DFT results

Mg diffusion along the Σ = 9 (114)[1$\bar{1}$0] symmetric tilt boundary in body-centered cubic Mo; GGA-PBEsol (remark: the same calculation in r2SCAN missed its lab check; may depend on the cell's width); Mg interstitial(cy) migration barrier along [1$\bar{1}$0] 1.54 eV